Computed values

HSE06 ΔSCF on r²SCAN+rVV10 geometries predicts that a surface Hf atom (bonded to 5 O and N, and to F of the adsorbate; 1.1 Å below the adsorbate-free surface's top heavy atom) beside reacted XeF2 (split into Xe (with no bond to the surface) and 2 × F (on Hf)) on aminated monoclinic HfO2(001), with 3.8 bridging NH2 and 3.8 bridging OH per nm² (coverage 0.95 per nm²) (remark: its lab check passed, but had no case like this; the surface is metastable, as it has a lower form; other products may be lower; less sure for a transition metal in a compound) has a core-level Hf 4f7/2 binding-energy shift (relative to the substrate's own line) of -0.18 eV.

r²SCAN on r²SCAN+rVV10 geometries predicts that a surface Zn atom (bonded to 2 O and F, and to F of the adsorbate; 2.6 Å below the adsorbate-free surface's top heavy atom) beside intact adsorbed MoF6 on wurtzite ZnO(10-10) bearing 11.9 F per nm² after fluorination (coverage 0.75 per nm²) (remark: the surface is metastable, as it has a lower form; partly dissociated, with a bond stretched by over 18%; at best metastable, as a reacted form is lower; a bond of the surface opens) has a Bader charge of Zn (ground state) of 1.36 e and a Bader charge of Zn (with the core hole, counting its charge) of 1.96 e.

r2SCAN meta-GGA predicts that a V_O filled by one H in amorphous In-Ge-O, In:Ge = 5:1 (charge +1, with H bonded to In at 1.85 Å, In at 2.13 Å, In at 2.27 Å, and 2.65 Å from the nearest O) (remark: a learned potential made the glass; this method's wavenumbers just missed their lab check) has a highest harmonic wavenumber of H of 1472 cm-1 and a Bader charge of H of -0.48 e.

rev-vdW-DF2 gives Al(CH3)2Cl adsorbed on Al-terminated θ-CuAl2(001) precovered with 1.1 iPr-amd per nm² (1.83 nm² cell, iPr-amd: N,N'-diisopropylacetamidinate) (remark: this method missed its lab check on clean surfaces) an adsorption energy (negative if bound) of -1.36 eV.

r²SCAN-D4//ωB97X-D3(BJ) predicts that the gas-phase dissociative electron attachment e⁻ + W(O)Et4 → WEt4⁻ (rearranged) + O (remark: not checked against measurements) has a thermochemical threshold energy at 0 K of 6.71 eV.

r2SCAN meta-GGA predicts that an O atom (bonded to 3 In and 1 Zn; 2.53 Å from the defect) at interstitial H (charge -1; as a hydroxyl; nearest metals In at 2.2 Å, In at 2.5 Å, Zn at 2.5 Å, In at 2.9 Å and Zn at 3.2 Å) in amorphous In-Zn oxide (In:Zn = 2:1) (remark: such values missed their lab check; a learned potential made the glass; it may ionize in a larger cell; metals trap two of the electrons, and in HSE06 such forms are almost never as stable as charge +1) has a quadrupole coupling C_Q of ¹⁷O of -2.69 MHz and a field-gradient asymmetry η of 0.78.

HSE06 hybrid DFT predicts that an O vacancy near the interface of nitrided SiO2 on the polar faces of 4H-SiC (2.3 Å into the amorphous SiO2 from interface 1, the Si face, (0001), of 4H-SiC against nitrided SiO2, total charge 0, reaction: among the atoms of Si-Si + HF, a step that breaks Si-Si and F-H and forms Si-H, Si-H and Si-F) (remark: one path at one site in one model; not checked against measurements) has a reaction energy (final less initial state) of 0.21 eV.

r2SCAN meta-GGA predicts that the fluorine–calcium complex (F_O–Ca_Y) in bixbyite yttrium oxide (charge 0, on the Y site with 6 O at 2.28 Å, atom: O with 3 Y at 2.22 to 2.30 Å and 1 Ca at 2.35 Å, 2.3 Å from the defect) has a Bader charge of O (ground state) of -1.46 e and a change in the Bader charge of O (from the perfect crystal) of 0.01 e.